r²SCAN predicts that tetragonal Mg-Ag-Zn compound MgAg4Zn4 (space group I4/mmm, #139) has a colour CIELAB (L*) of 90, a colour CIELAB (a*) of 2, a colour CIELAB (b*) of 5 and a colour CIELAB (C*) of 5.
r²SCAN gives tetragonal Sr-Rh-Pt-Sn compound Sr2Rh3PtSn4 (space group P-4m2, #115) a colour CIELAB (L*) of 78, a colour CIELAB (a*) of 2, a colour CIELAB (b*) of 9 and a colour CIELAB (C*) of 9.
r²SCAN predicts that YInSn (space group P3m1) has a colour CIELAB (L*) of 76, a colour CIELAB (a*) of 0.00, a colour CIELAB (b*) of -6 and a colour CIELAB (C*) of 6.
r²SCAN gives rhombohedral Ru4Al3Si (ruthenium aluminum silicide) (space group R-3m, #166) a colour CIELAB (L*) of 57, a colour CIELAB (a*) of 5, a colour CIELAB (b*) of -16 and a colour CIELAB (C*) of 17.
r²SCAN gives tetragonal Sr-Au-Ga-Al compound Sr2Au4Ga3Al (space group P-4m2, #115) a colour CIELAB (L*) of 87, a colour CIELAB (a*) of -3, a colour CIELAB (b*) of 3 and a colour CIELAB (C*) of 4.
r²SCAN predicts that monoclinic Sc-Pd compound ScPd2 (space group C2/m, #12) has a colour CIELAB (L*) of 75, a colour CIELAB (a*) of 1, a colour CIELAB (b*) of 1 and a colour CIELAB (C*) of 2.
r²SCAN predicts that hexagonal CaNbGe3 (calcium niobium germanide) (space group P6_3/mmc, #194) has a colour CIELAB (L*) of 75, a colour CIELAB (a*) of 2, a colour CIELAB (b*) of 0.00 and a colour CIELAB (C*) of 2.
r²SCAN gives tetragonal Ta-Mn compound Ta5Mn (space group P4/mmm, #123) a colour CIELAB (L*) of 79, a colour CIELAB (a*) of 1, a colour CIELAB (b*) of 2 and a colour CIELAB (C*) of 2.
r²SCAN gives monoclinic Cu-Ag compound Cu2Ag5 (space group C2/m, #12) a colour CIELAB (L*) of 92, a colour CIELAB (a*) of 2, a colour CIELAB (b*) of 15 and a colour CIELAB (C*) of 15.
r²SCAN gives Sc2RuAg (space group P4/mmm) a colour CIELAB (L*) of 73, a colour CIELAB (a*) of 7, a colour CIELAB (b*) of 4 and a colour CIELAB (C*) of 8.
r²SCAN predicts that rhombohedral ZrScSeS (space group R3m, #160) has a colour CIELAB (L*) of 80, a colour CIELAB (a*) of -6, a colour CIELAB (b*) of 16 and a colour CIELAB (C*) of 17.
r²SCAN predicts that cubic Ti-Nb-V-Sn compound TiNbVSn (space group F-43m, #216) has a colour CIELAB (L*) of 77, a colour CIELAB (a*) of 0.00, a colour CIELAB (b*) of -7 and a colour CIELAB (C*) of 7.
r²SCAN predicts that orthorhombic Y2NiIrSi4 (yttrium nickel iridium silicide) (space group Amm2, #38) has a colour CIELAB (L*) of 75, a colour CIELAB (a*) of -4, a colour CIELAB (b*) of 5 and a colour CIELAB (C*) of 6.
r²SCAN predicts that tetragonal Cr-Cu-Ga compound CrCuGa2 (space group P4/mmm, #123) has a colour CIELAB (L*) of 81, a colour CIELAB (a*) of -2, a colour CIELAB (b*) of 0.00 and a colour CIELAB (C*) of 2.
r²SCAN predicts that orthorhombic Ca2Ir3Ge4 (calcium iridium germanide) (space group Cmce, #64) has a colour CIELAB (L*) of 75, a colour CIELAB (a*) of -2, a colour CIELAB (b*) of 5 and a colour CIELAB (C*) of 5.
r²SCAN gives hexagonal La-Ga-Al compound LaGaAl (space group P-6m2, #187) a colour CIELAB (L*) of 73, a colour CIELAB (a*) of 1, a colour CIELAB (b*) of -3 and a colour CIELAB (C*) of 4.